Calculated properties

amorphous SiO2 of low density, reaction Si-O + H2O → Si-OH + H-O of one molecule with one Si-O bond, mean over 3 typical bonds; r2SCAN on r2SCAN+rVV10 geometries (remark: barely checked against measurements; the glass is a bond-switching model; probably about 0.2 eV too low, to judge by coupled cluster on molecules); relative TS energy ΔE_TS (w.r.t. the gas-phase reactant and guest-free glass): 1.46 eV; E_TS − E(lowest state of the molecule beside the bond): 1.64 eV
clean Ru(0001), reaction AlMe2(OiPr) → AlMe(OiPr)* + Me* (AlMe2(OiPr) = isopropoxodimethylaluminium) at a full inhibitor layer of bis(dimethylamino)dimethylsilane (bound by SiMe2(NMe2)2 → SiC6H17N2* + ½ H2; 1.9 per nm²), less one molecule per cell,, 1.57 nm² cell; r2SCAN+rVV10 (remark: not checked against measurements; from a constrained structure, not a true saddle); ΔE‡ relative to the separated reactants: -2.34 eV; barrier height measured from the adsorbed state: 0.02 eV